crystal & system & functional & remark & energetically favored charge state for a Fermi energy at the top of the bixbyite In$_{2}$O$_{3}$ valence band [e] & energetically favoured charge state with the Fermi level at the CB edge of bixbyite-phase In$_{2}$O$_{3}$ [e] \\
\hline
C on O's site with added H near the interface of amorphous Al2O3 on bixbyite In2O3(001) & 0.4 Å into the amorphous Al2O3 from interface 1 & TASK & one site in one model; shallow levels aren't counted; the passivant doesn't stay bonded at the defect; a nearby site is lower; a lower state of another sort isn't counted; includes a wider rearrangement of the stack; its depth differs with its charge & 7 & -1 \\